First-principles data

| formula | method | remark | base-10 logarithm of the forward reaction rate constant in s⁻¹ at 200 °C | base-10 logarithm of the forward reaction rate constant in s⁻¹ at 300 °C | base-10 logarithm of the forward reaction rate constant in s⁻¹ at 400 °C | log₁₀(k_−1/s⁻¹), reverse step, per site with θ = 1 for each reacting adsorbate, T = 300 °C |
|---|---|---|---|---|---|---|
| the reaction SiBr2Cl* → SiBr2* + Cl* on Mo/Si-terminated tetragonal MoSi2(110) | harmonic transition-state theory on rev-vdW-DF2 | this method missed its lab check on barriers; the saddle has no imaginary mode on a rigid slab | 9.3 | 9.9 | 10.3 | 7.2 |